{"compound": "Al(N(CH3)2)2Cl adsorbed on Al/Cu-terminated η2-CuAl(001) (axes b < c < a)", "method": "detailed balance with unit sticking on optB88-vdW//rev-vdW-DF2", "remark": "the same calculation in rev-vdW-DF2 missed its lab check on binding energies", "log10 of the desorption rate constant in s⁻¹ (200 °C)": -15.2, "log10 of the desorption rate constant in s⁻¹ (300 °C)": -9.1, "log10 of the desorption rate constant in s⁻¹ (400 °C)": -4.8}
{"compound": "cyclo[CH2CH2CH2CH2CH2CH2CHCH] adsorbate on the Al/Cu-terminated (101) surface of the θ phase of CuAl2", "method": "detailed balance with unit sticking on r²SCAN+rVV10//rev-vdW-DF2", "remark": "the same calculation in rev-vdW-DF2 missed its lab check on binding energies", "log10 of the desorption rate constant in s⁻¹ (200 °C)": 8.9, "log10 of the desorption rate constant in s⁻¹ (300 °C)": 10.2, "log10 of the desorption rate constant in s⁻¹ (400 °C)": 11.1}
{"compound": "cyclic CH(CH3)CH2CH2CH2CH2 adsorbed on the Si-terminated HfSi(210) surface (lattice parameters b < c < a)", "method": "detailed balance with unit sticking on rev-vdW-DF2", "remark": "this method missed its lab check on binding energies", "log10 of the desorption rate constant in s⁻¹ (200 °C)": 10.1, "log10 of the desorption rate constant in s⁻¹ (300 °C)": 11.2, "log10 of the desorption rate constant in s⁻¹ (400 °C)": 12.0}
{"compound": "CH3CH2CH2CH3 adsorbate on Ir(100)", "method": "detailed balance with unit sticking on r²SCAN+rVV10//rev-vdW-DF2", "remark": "the same calculation in rev-vdW-DF2 missed its lab check on binding energies", "log10 of the desorption rate constant in s⁻¹ (200 °C)": 8.0, "log10 of the desorption rate constant in s⁻¹ (300 °C)": 9.3, "log10 of the desorption rate constant in s⁻¹ (400 °C)": 10.2}
{"compound": "CH2CO adsorbed on Al/Ru-terminated RuAl(110)", "method": "detailed balance with unit sticking on optB88-vdW//rev-vdW-DF2", "remark": "the same calculation in rev-vdW-DF2 missed its lab check on binding energies; some starts fell apart, so it may be short-lived", "log10 of the desorption rate constant in s⁻¹ (200 °C)": -3.5, "log10 of the desorption rate constant in s⁻¹ (300 °C)": 0.2, "log10 of the desorption rate constant in s⁻¹ (400 °C)": 2.8}
{"compound": "PF3 adsorbed on the (100) facet of NiAl with Al as the terminating layer", "method": "detailed balance with unit sticking on RPBE//rev-vdW-DF2", "remark": "the same calculation in rev-vdW-DF2 missed its lab check on binding energies", "log10 of the desorption rate constant in s⁻¹ (200 °C)": -0.4, "log10 of the desorption rate constant in s⁻¹ (300 °C)": 2.4, "log10 of the desorption rate constant in s⁻¹ (400 °C)": 4.4}
{"compound": "BH2F adsorbate on Rh(100)", "method": "detailed balance with unit sticking on optB88-vdW//rev-vdW-DF2", "remark": "the same calculation in rev-vdW-DF2 missed its lab check on binding energies; some starts fell apart, so it may be short-lived", "log10 of the desorption rate constant in s⁻¹ (200 °C)": 12.4, "log10 of the desorption rate constant in s⁻¹ (300 °C)": 12.5, "log10 of the desorption rate constant in s⁻¹ (400 °C)": 12.5}
{"compound": "Al(N(CH3)2)2Cp adsorbed on Al-terminated Ni2Al3(10-11)", "method": "detailed balance with unit sticking on r²SCAN+rVV10//rev-vdW-DF2", "remark": "the same calculation in rev-vdW-DF2 missed its lab check on binding energies; an adsorbate's ring lies on the surface, and has nearly left its metal", "log10 of the desorption rate constant in s⁻¹ (200 °C)": -14.8, "log10 of the desorption rate constant in s⁻¹ (300 °C)": -8.4, "log10 of the desorption rate constant in s⁻¹ (400 °C)": -3.8}